Computed values

DFT (r2SCAN) run on NiFe (Pmma) finished: D(EF) = 0.51 per eV per atom